Computed values

an M-phase (P21/c) HfO2 (100) film with 6 layers of metal ions and vacuum on both sides (27 Å² surface cell with 1 O chemisorbed on each side of the slab in a peroxide configuration) was studied in r2SCAN+rVV10 (remark: not checked against measurements), where its surface stress along the cell's 5.18 Å edge (positive if tensile) equals 0.49 N/m, its surface stress perpendicular to the cell's 5.18 Å edge (positive if tensile) equals -1.32 N/m and its magnitude of the shear surface stress along the cell's 5.18 Å edge equals 0.22 N/m.